Computed values

Compound & Symmetry & System & Functional & B$_0$ [GPa] & observed \\
\hline
Os$_2$Ho$_5$Te$_2$ & Cmcm, #63 & - & r2SCAN meta-GGA & 34 & - \\
In7IrAs8S32 & I-4 & - & r2SCAN+rVV10 & 23 & - \\
Re$_4$As$_5$S$_4$ & F$\bar{4}$3m, #216 & - & r2SCAN+rVV10 & 108 & - \\
Tm2TeS2 & Immm & - & r2SCAN+rVV10 & 56 & - \\
HgBi$_2$Se$_4$ & C2/m, #12 & - & r2SCAN+rVV10 & 33 & - \\
beta1-InMg$_3$ & - & - & r2SCAN+rVV10 & 46 & - \\
double perovskite IrSm$_2$LiO$_6$ & - & - & r2SCAN meta-GGA & 131 & - \\
La$_2$Te$_2$S & Pnma, #62 & - & r2SCAN+rVV10 & 47 & - \\
AlYBa$_2$Te$_5$ & Cmc2$_1$, #36 & - & r2SCAN+rVV10 & 33 & - \\
AlZrHf$_2$N & Cmcm, #63 & - & r2SCAN meta-GGA & 158 & - \\
Sn$_2$AgTe$_3$ & P$\bar{3}$m1, #164 & - & r2SCAN+rVV10 & 54 & - \\
La$_3$SbO$_7$ & Cmcm, #63 & - & r2SCAN+rVV10 & 131 & - \\
Co7Si16Bi & Fm-3m & - & r2SCAN meta-GGA & 164 & - \\
NiAs-type vanadium monophosphide & P6$_3$/mmc, #194 & spin-restricted & r2SCAN+rVV10 & 181 & - \\
MnZnGeO$_4$ & Pnma, #62 & - & r2SCAN+U & 128 & - \\
defect chalcopyrite zinc aluminum selenide & - & - & r2SCAN meta-GGA & 45 & bulk modulus 43.7 GPa (defect chalcopyrite, second-order Birch-Murnaghan fit, high-pressure X-ray diffraction) \\
Zr6Ga2O & Fm-3m & - & r2SCAN meta-GGA & 125 & - \\
antiperovskite AlSc$_3$C & - & - & r2SCAN meta-GGA & 106 & - \\
tetradecafluoropentacene & C2/m, #12 & - & r2SCAN+rVV10 & 19 & - \\
OsScB$_2$ & Pnma, #62 & - & r2SCAN meta-GGA & 240 & - \\
Al$_2$Zn$_5$S$_8$ & I$\bar{4}$m2, #119 & - & r2SCAN+rVV10 & 68 & - \\
CsHgTl3 & I4mm & - & r2SCAN meta-GGA & 19 & - \\
Dy$_2$PdGe & P2$_1$/m & - & r2SCAN meta-GGA & 89 & - \\
TiLaKO$_4$ & P4/nmm, #129 & - & r2SCAN meta-GGA & 103 & - \\
Ag$_4$TeSe$_2$ & P1, #1 & - & r2SCAN+rVV10 & 51 & - \\
CuLaSrS$_3$ & Pnma, #62 & - & r2SCAN meta-GGA & 67 & - \\
Sc$_2$Y$_3$Ge$_3$ & P6$_3$/mcm, #193 & - & r2SCAN meta-GGA & 80 & - \\
GaY$_2$Si & P2$_1$/m, #11 & - & r2SCAN meta-GGA & 82 & - \\
ordered Ga$_{0.75}$Al$_{0.25}$P & P$\bar{4}$3m, #215 & - & r2SCAN meta-GGA & 88 & - \\
Sr$_2$Cs$_3$F$_7$ & I4/mmm, #139 & - & r2SCAN meta-GGA & 37 & - \\
Co$_3$Ge$_2$Si & P1, #1 & - & r2SCAN meta-GGA & 196 & - \\
GaPtSc & Pnma, #62 & - & r2SCAN meta-GGA & 135 & - \\